First-principles data

amorphous In-Zn oxide (In:Zn = 1:2), O atom (of a hydroxyl; neighbours Zn at 2.01 Å (which has 3 O), In at 2.12 Å (5 O), In at 2.62 Å (7 O); H at 0.993 Å; 0.99 Å from the defect) at an O vacancy holding two H (charge +2; as one H on metal and a hydroxyl; the missing O was bonded to 1 In and 3 Zn; nearest metals Zn at 1.9 Å, Zn at 2.0 Å, In at 2.2 Å, Zn at 2.2 Å and Zn at 2.8 Å) by HSE06 on r2SCAN geometries (remark: such values missed their lab check; a learned potential made the glass; the sign means little, as η is near 1) => C_Q (e²qQ/h) of ¹⁷O 4.81 MHz, quadrupolar asymmetry parameter η$_Q$ 0.89
rutile GeO$_2$, Sc$_{\mathrm{Ge}}$ center, dopant-favourable growth limit, (Δμ_Sc, Δμ_Ge) = (-8.15, -3.25) eV with respect to the elements by r2SCAN with HSE06 band edges (remark: not checked against measurements) => defect formation energy ΔH$_D$,q (q = -1, E$_F$ = E$_V$) 3.35 eV, defect formation energy at mid-gap 1.48 eV
α-Al2O3 in R-3c, Hf on Al's site next to a vacancy of O, in its lowest form at each charge by HSE06 (remark: the spin is unsure; the supercell may bias an open shell's anisotropy; not checked against measurements) => algebraically smallest eigenvalue of P$_{ij}$, the elastic dipole tensor, in the -1 charge state with E$_F$ at the valence-band edge (positive if the crystal expands) 7.5 eV, intermediate principal value of the elastic dipole tensor (positive = expansive) for charge state -1, Fermi level at the VBM 17.5 eV, highest principal component of the elastic dipole tensor, P$_{max}$ (charge state -1, Fermi level at the valence band maximum, positive for expansion of the host) 23.5 eV
one Nb atom on free-standing monolayer 1H-WS2 with O in place of one S of the upper face, where it lands from above by r2SCAN+rVV10 (remark: this method missed its lab check) => z − z$_{mid}$, with z$_{mid}$ the mid-plane of the sheet 2.23 Å